Calculated properties

formula & symmetry & theory & remark & E$_{form}$ [eV per atom] \\
\hline
TiIrMgAl & F-43m & r²SCAN+D3(BJ)-ATM & - & -0.74 \\
VRh2Pt & P4/mmm & HSE06 hybrid DFT & doubtful: it includes the strain energy of another functional's geometry & -0.52 \\